formula & symmetry & system & theory & remark & ⁶⁹Ga principal hyperfine coupling constant (smallest in magnitude) [MHz] & ⁶⁹Ga principal hyperfine coupling constant (second largest in magnitude) [MHz] & ⁶⁹Ga principal hyperfine coupling constant (largest in magnitude) [MHz] \\
\hline
β-gallium sesquioxide & C2/m, no. 12 & nearest-neighbor Zn$_{\mathrm{Ga}}$–Li$_{\mathrm{i}}$ pair, charge +2, spin 1, on the Ga site with 4 O at a mean 1.84 Å, about Cs symmetry, nucleus: Ga with 4 O at 1.83 to 1.86 Å, 3.25 Å from the atom with the most spin & HSE06 hybrid DFT & the isotropic part lacks core polarization & -21.7 & -22.9 & -23.1 \\
wurtzite GaN & P63mc & Co on Ga's site, charge +1, spin 5/2, about C3v symmetry, nucleus: Ga with 4 N at 1.93 to 1.98 Å, 3.2 Å from the atom with the most spin, mean of 6 alike & HSE06 hybrid DFT & the isotropic part lacks core polarization & -0.38 & -4.43 & -5.20 \\
zinc-blende GaP & F-43m & Au on Ga's site, charge +1, spin 3/2, about Td symmetry, nucleus: Ga with 4 P at 2.36 Å, 9.44 Å from the atom with the most spin, mean of 4 alike & HSE06 hybrid DFT & the ground state is unsure; the isotropic part lacks core polarization & -1.11 & -1.18 & -1.18 \\